First-principles data

Crystal & Symmetry & Theory & Remark & Result \\
\hline
δ-VO(PO$_4$) & - & r2SCAN shifted to the HSE06 gap & - & real part of the refractive index at 589 nm with the electric field perpendicular to c 2.01; index of refraction for c-polarized light (589 nm) 2.03 \\
V$_3$MoRh$_2$ intermetallic & No. 65 & r²SCAN & - & Curie temperature 359 K; mean-field estimate of the ordering temperature 426 K; paramagnetic Curie–Weiss temperature 422 K; energy span of the magnon dispersion 336 meV \\
TiFeRuSn & F-43m & r²SCAN & - & magnetization M 0.00 μ_B/atom \\
Ti$_2$IrPt$_5$ intermetallic & No. 55 & r²SCAN & - & average QTAIM atomic volume of Ti 8.7 Å^3; average QTAIM atomic volume of Ir 16.7 Å^3; average QTAIM atomic volume of Pt 17.0 Å^3 \\
CsLaMgSe₃ & Cmcm, #63 & r2SCAN+rVV10 & - & electron density-of-states effective mass 0.85 m₀; N$_c$ at 300 K 2e+19 cm^-3; E$_{CB2}$ − E$_{CB1}$ 0.21 eV; effective hole mass 2.4 m₀; valence-band density-of-states effective mass 8.7 m₀; VB effective density of states at 300 K 6.4e+20 cm^-3 \\
La$_2$MgPd$_4$Al$_3$ intermetallic & No. 115 & r²SCAN & - & volume 20.2 Å³ per atom \\
SrFeSi$_4$O$_{10}$ & No. 130 & r2SCAN+U shifted to the HSE06 gap & - & threshold energy for direct absorption of 1 per micrometer 4.96 eV; calculated absorption onset relative to the band gap 0.74 eV; threshold energy for direct absorption of 10 per micrometer 6.44 eV; absorption coefficient at 589 nm from direct transitions 0.00 per μm; ideal solar cell efficiency for a 0.5 μm thick absorber with direct absorption only 0.0 % \\
MgZn$_4$(Se$_2$O$_4$)(Se$_2$O$_5$)$_2$(SeO$_3$)$_2$ & No. 1 & r²SCAN & - & enthalpy of formation -1.07 eV/atom \\
Sr2AgAuAs2 & P-6m2 & r2SCAN+rVV10 & - & strontium 4d density of states at the Fermi energy per eV per strontium atom 0.006; silver 4d density of states at the Fermi energy per eV per silver atom 0.006; gold 5d density of states at the Fermi energy per eV per gold atom 0.013; arsenic 4s density of states at the Fermi energy per eV per arsenic atom 0.001; arsenic 4p density of states at the Fermi energy per eV per arsenic atom 0.034 \\
yttrium nickel tin silicide Y$_3$Ni$_4$Sn$_2$Si$_2$ & No. 71 & r²SCAN & - & elastic stiffness C11 198 GPa; elastic stiffness C12 75.2 GPa; elastic stiffness C13 82.5 GPa; elastic stiffness C22 186 GPa; elastic stiffness C23 66.7 GPa; elastic stiffness C33 183 GPa \\
C24H24CoN6O4 & P-1 & r2SCAN+rVV10 & - & ⟨q$_{Bader}$⟩(N) -0.97 e; ⟨q$_{Bader}$⟩(H) 0.06 e; ⟨q$_{Bader}$⟩(Co) 1.47 e; ⟨q$_{Bader}$⟩(C) 0.33 e; ⟨q$_{Bader}$⟩(O) -1.27 e \\
strontium nickel fluoride SrNiF$_5$ & No. 19 & r2SCAN+U & - & spontaneous magnetization 0.13 T \\
BaMn(SO$_4$)$_2$ & No. 150 & HSE & - & calculated minimum direct energy gap 6.59 eV \\
gallium chromium vanadium telluride GaCr$_3$VTe$_8$ & No. 160 & r2SCAN+rVV10 & - & magnetization M 0.77 μ_B/atom \\
Mg$_6$Pd$_2$Au intermetallic & No. 164 & r²SCAN & - & density of states at the Fermi energy 0.33 per eV per atom \\
Co$_3$Ni$_4$Pt$_4$ intermetallic & No. 71 & r²SCAN & - & enthalpy of formation -0.10 eV/atom \\
copper germanide CuGe & No. 194 & r²SCAN & - & enthalpy of formation 0.12 eV/atom \\
titanium tantalum germanide Ti$_2$Ta$_3$Ge$_3$ & No. 193 & r²SCAN & - & occupation n_3d per Ti atom 3.0; band center ε_3d − E$_F$ of occupied Ti states -1.85 eV; occupation n_5d per Ta atom 4.1; band center ε_5d − E$_F$ of occupied Ta states -2.36 eV; occupation n_4s per Ge atom 1.3; band center ε_4s − E$_F$ of occupied Ge states -9.60 eV \\
cesium potassium plutonium oxide Cs$_2$KPuO$_5$ & No. 71 & r²SCAN & - & electron effective mass m$_e$* along the a direction 2.0 m₀; effective mass of electrons along the crystallographic b axis 23 m₀ \\
TiNbSn$_4$ intermetallic & No. 140 & r²SCAN & - & unscreened Drude plasma energy 3.41 eV; minimum unscreened plasma energy over polarizations 3.07 eV; lowest volume plasmon energy E$_p$ 15.64 eV; total solar absorptance of an opaque surface 44 %; visible light transmittance of a 10 nm film 25 %; hyperbolic bandwidth 0.00 eV \\
sodium lithium cobalt chloride NaLiCoCl$_4$ & No. 5 & r2SCAN+U+rVV10 & - & occupation n_3d per Co atom 7.2; centre of gravity of the occupied Co 3d states with respect to the top of the valence band -2.81 eV; occupation n_3p per Cl atom 5.7; centre of gravity of the occupied Cl 3p states with respect to the top of the valence band -1.72 eV \\
β-NbO(PO$_4$) & No. 14 & r²SCAN & - & electron density-of-states effective mass 4.6 m₀; N$_c$ at 300 K 2.5e+20 cm^-3; E$_{CB2}$ − E$_{CB1}$ 0.00 eV; effective hole mass 4.7 m₀; valence-band density-of-states effective mass 5.2 m₀; VB effective density of states at 300 K 3e+20 cm^-3 \\
Ca$_2$Pd$_2$Cu intermetallic & No. 15 & r²SCAN & - & ω$_p$ 3.94 eV; rms Fermi velocity ⟨v_F²⟩^(1/2) 6.33 ×10⁵ m/s; product of resistivity and mean free path 20.9 ×10⁻¹⁶ Ω m²; min. plasma freq. 3.65 eV; maximum plasma energy ħω_p 4.29 eV; product of bulk resistivity and mean free path (ρ$_{0λ}$) along the optimal axis 17.6 ×10⁻¹⁶ Ω m² \\
calcium yttrium selenide CaY$_6$Se$_8$ & No. 225 & r2SCAN+rVV10 & metallic, and in good metals electrons carry most of the heat & B/G 1.66; longitudinal acoustic velocity 5.01 km/s; shear wave velocity 2.90 km/s; mean sound velocity v$_m$ 3.22 km/s; Debye temperature 327 K; minimum lattice thermal conductivity 0.70 W/mK \\